- orthorhombic Co5 Mo1 [Cmmm]: BEEF-vdW density of states within about 0.2 eV of the Fermi level 1.169 states/eV per atom, spin polarisation near the Fermi level -42.80 %, largest spin moment on one atom 1.403 μB
- L12 VCo3, (111) in-plane biaxial strain of +2%: SOGGA density of states within about 0.2 eV of the Fermi level 0.924 states/eV per atom, mean Fermi velocity 2.628 10⁵ m/s, energy relative to the unstrained cell 15.89 meV/atom, mean in-plane stress, positive in tension 11.79 GPa
- CoPt3Ni2Si3 [Imm2]: HISS density of states within about 0.2 eV of the Fermi level 0.362 states/eV per atom
- orthorhombic Pb3 Si2 Sn5 [Imm2], (010) in-plane biaxial strain of -4.5%: SCAN density of states within about 0.2 eV of the Fermi level 0.170 states/eV per atom, mean in-plane stress, positive in tension -3.390 GPa
- rhombohedral Co3 Ge1 Pd1 Si3 [R3], P = 20 GPa: optB88-vdW density of states within about 0.2 eV of the Fermi level 0.415 states/eV per atom
- monoclinic Fe1 La1 Mg1 [C2/m], P = 2 GPa: DFT-r2SCAN density of states within about 0.2 eV of the Fermi level 0.836 states/eV per atom
- tetragonal Co2 Mg1 Sn1 [P4/mmm]: DFT-r2SCAN density of states within about 0.2 eV of the Fermi level 0.508 states/eV per atom, mean Fermi velocity 2.285 10⁵ m/s, shear modulus (Hill average) 79.58 GPa, Young's modulus (Hill average) 201.8 GPa, elastic constant C11 259.4 GPa, elastic constant C12 58.57 GPa
- tetragonal Ga1 Ni5 P1 [P4/mmm]: DFT (LDA) density of states within about 0.2 eV of the Fermi level 0.181 states/eV per atom
- rhombohedral C5 Mo2 W1 Zr2 [R3m], lattice fixed to that of WTi2Mo2C5: GAM density of states within about 0.2 eV of the Fermi level 0.490 states/eV per atom
- L12 TiPd3, -2.4% axial strain in the [111] direction: rSCAN density of states within about 0.2 eV of the Fermi level 0.509 states/eV per atom, mean Fermi velocity 2.309 10⁵ m/s, energy relative to the unstrained cell 8.635 meV/atom, uniaxial stress, positive in tension -7.557 GPa
- RbAg3I6 [Cmmm], at 3 GPa: DFT-PBEsol density of states within about 0.2 eV of the Fermi level 0.485 states/eV per atom
- Ta3Nb4 [I4/mmm]: DFT-PBEsol density of states within about 0.2 eV of the Fermi level 1.472 states/eV per atom, shear modulus (Hill average) 51.43 GPa, Young's modulus (Hill average) 141.7 GPa, elastic constant C11 278.6 GPa, elastic constant C12 150.3 GPa, elastic constant C13 150.5 GPa